DFT results

We ran HISS on the point defect O<sub>i</sub> in monoclinic Ga<sub>2</sub>O<sub>3</sub> (net spin 0 μB at charge 0 and 1 μB at charge -1, in a metastable form at charge 0) (remark: one charge is never the lowest (negative U); this method missed its lab check) and found that its acceptor ionization energy (0/-1) is 4.32 eV and its charge-state transition level (0/-1) under the CBM is 1.07 eV.